{"compound": "YScZr6Cu4", "space_group": "Pmm2", "method": "r2SCAN", "density of electronic states g(E) within roughly 0.4 eV on either side of the Fermi level [states/eV per atom]": 0.893, "total energy with respect to the I4mm-ordered phase [meV atom⁻¹]": -0.528}
{"compound": "TiRh4ZnCdAl", "space_group": "P4mm, no. 99", "system": "+3% [001] uniaxial strain", "method": "EV93", "density of electronic states g(E) within roughly 0.4 eV on either side of the Fermi level [states/eV per atom]": 0.312}